First-principles data

- amorphous InGaZnO4 of low density (5.24 g/cm³), Ga atom (bonded to 4 O; 3.86 Å from the defect) at an O vacancy (charge 0; the missing O was bonded to 2 Ga and 1 Zn; nearest metals Ga at 1.5 Å, Ga at 1.6 Å, Zn at 1.9 Å, Zn at 3.1 Å and Ga at 3.7 Å): HSE06 on r2SCAN geometries (remark: such values missed their lab check; a learned potential made the glass) ⁷¹Ga quadrupole coupling constant (C_Q) 22.8 MHz